Computed values

Compound & Symmetry & Method & Elastic constant C44 [GPa] & Poisson's ratio (Hill average) & Vickers hardness (empirical estimate) [GPa] & Longitudinal speed of sound in a polycrystal [km/s] & Transverse speed of sound in a polycrystal [km/s] & Elastic Debye temperature [K] \\
\hline
ordered GaP$_{0.6}$Sb$_{0.4}$ & R3m & DFT-PBEsol & 34.96 & 0.257 & 5.802 & 4.909 & 2.807 & 325.0 \\